Calculated properties

1. Si at the Σ3 (111)[1-10] symmetric tilt grain boundary (coherent twin) in fcc Cu, substituting for Cu, 1.51 solute atoms per nm²: LAK + Landauer transport (remark: the same calculation in r2SCAN missed its lab check on pure metals' clean boundaries; the solute hardly binds there; the solute's site lies off the boundary plane; may not be converged) Δγ<sub>GB</sub> (specific resistance change from the clean GB) 0.0618 fΩ m², ASR (area-specific resistance) 0.0875 fΩ m², mean reflection coefficient for electrons 8.89 %, Landauer–Büttiker conductance per unit area 1.016 ×10¹⁵ S/m²
2. RuAl (CsCl prototype) with Ru replaced by W at the Σ5 [001](310) STGB, 3.55 solute atoms per nm²: PBEsol + Landauer transport (remark: the same calculation in r2SCAN missed its lab check on pure metals' clean boundaries; may not be converged) Δγ<sub>GB</sub> (specific resistance change from the clean GB) 1 fΩ m², ASR (area-specific resistance) 3.25 fΩ m², mean reflection coefficient for electrons 81.0 %, Landauer–Büttiker conductance per unit area 0.2494 ×10¹⁵ S/m²
3. NiAl (CsCl structure) Σ3 (112)[1-10] STGB containing P substituted for Ni, 2.49 solute atoms per nm²: LAK + Landauer transport (remark: the same calculation in r2SCAN missed its lab check on pure metals' clean boundaries; may not be converged) Δγ<sub>GB</sub> (specific resistance change from the clean GB) 0.463 fΩ m², ASR (area-specific resistance) 0.769 fΩ m², mean reflection coefficient for electrons 44.6 %, Landauer–Büttiker conductance per unit area 0.5794 ×10¹⁵ S/m²
4. Si at the (20-21)[1-210] symmetric tilt grain boundary in hcp Ru, substituting for Ru, 4.18 solute atoms per nm²: LAK + Landauer transport (remark: the same calculation in r2SCAN missed its lab check on pure metals' clean boundaries; may not be converged) Δγ<sub>GB</sub> (specific resistance change from the clean GB) 0.23 fΩ m², ASR (area-specific resistance) 0.696 fΩ m², mean reflection coefficient for electrons 51.1 %, Landauer–Büttiker conductance per unit area 0.7350 ×10¹⁵ S/m²
5. B at the Σ3(110) twist GB in bcc Mo, interstitial, 1.19 solute atoms per nm²: LAK + Landauer transport (remark: the same calculation in r2SCAN missed its lab check on pure metals' clean boundaries; may not be converged) Δγ<sub>GB</sub> (specific resistance change from the clean GB) 0.028 fΩ m², ASR (area-specific resistance) 0.820 fΩ m², mean reflection coefficient for electrons 47.7 %, Landauer–Büttiker conductance per unit area 0.5815 ×10¹⁵ S/m²
6. Ti at the Σ5 (210)[001] symmetric tilt grain boundary in fcc Rh, substituting for Rh, 1.24 solute atoms per nm²: r2SCAN + Landauer transport (remark: this method missed its lab check on pure metals' clean boundaries; may not be converged) Δγ<sub>GB</sub> (specific resistance change from the clean GB) 0.060 fΩ m², ASR (area-specific resistance) 0.369 fΩ m², mean reflection coefficient for electrons 46.5 %, Landauer–Büttiker conductance per unit area 1.261 ×10¹⁵ S/m²
7. S solutes at the symmetric Σ11 (113)[1-10] tilt boundary in fcc Ir, substituting for Ir, 1.17 solute atoms per nm²: PBEsol + Landauer transport (remark: the same calculation in r2SCAN missed its lab check on pure metals' clean boundaries; may not be converged) Δγ<sub>GB</sub> (specific resistance change from the clean GB) 0.058 fΩ m², ASR (area-specific resistance) 0.336 fΩ m², mean reflection coefficient for electrons 40.8 %, Landauer–Büttiker conductance per unit area 1.214 ×10¹⁵ S/m²
8. interstitial C at the (211) twin boundary in θ-CuAl2, 1.36 solute atoms per nm²: PBEsol + Landauer transport (remark: the same calculation in r2SCAN missed its lab check on pure metals' clean boundaries; may include another fault beside the boundary; may not be converged) Δγ<sub>GB</sub> (specific resistance change from the clean GB) 0.1 fΩ m², ASR (area-specific resistance) 0.967 fΩ m², mean reflection coefficient for electrons 48.8 %, Landauer–Büttiker conductance per unit area 0.5049 ×10¹⁵ S/m²